ordered RbSe0.75S0.25 [P3m1, trigonal] by DFT (r2SCAN) → direction-averaged hole mass mh (harmonic mean) 1.106 m0
HfGaSe [P4/nmm, tetragonal] by DFT (PBEsol) → atomic volume 18 Å³ per atom
AuGaSe2 [P42/m, tetragonal], +1% biaxial strain parallel to (110) by hybrid DFT (HSE06) → atomic volume 34 Å³ per atom
Rb2HfCl2I4 [C2/m] by r2SCAN+D3(BJ) → εs 10
CuAlS2 [P63/mmc], +2.4% uniaxial strain along [11-20], other dimensions held by DFT (r2SCAN) → nearest-neighbor distance averaged over all atoms 2.206 Å, min. S–1NN distance 2.138 Å, maximum distance from S to its first-shell neighbors 2.138 Å
ordered NbAs0.75P0.25 [C2, monoclinic] by DFT (PBEsol) → vt (polycrystal) 3.636 km/s, Debye temperature from elastic constants 470.6 K
Al2CO [P-4m2], +1% biaxial strain in the (001) plane by DFT (r2SCAN) → computed minimum direct energy gap 1.900 eV
NbNi2Si2 [I4/mmm, tetragonal] by DFT (r2SCAN) (remark: without LO-TO splitting) → ω_max(Γ) 549 1/cm
Ca2In4S5O3 [Cm, monoclinic] by SOGGA → direction-averaged hole mass mh (harmonic mean) 0.699 m0
ordered Ge0.5Si3.5C [R3m, rhombohedral], at p = 2 GPa by DFT (r2SCAN) → length of lattice vector a 3.548 Å, unit cell dimension c 44.35 Å, ρ 3.021 g/cc, nearest-neighbor distance averaged over all atoms 2.112 Å, min. C–1NN distance 1.892 Å, maximum distance from C to its first-shell neighbors 2.136 Å
ReTiMo2Te8 [Pmm2, orthorhombic] by rVV10 → lowest optical-branch frequency at the BZ center (negative for an imaginary mode) 22.72 1/cm
L12-ordered Au3Cu, biaxially strained by +2% in the (110) plane, cell otherwise fixed by EAM (force field) (remark: without LO-TO splitting) → ω_max(Γ) 153 1/cm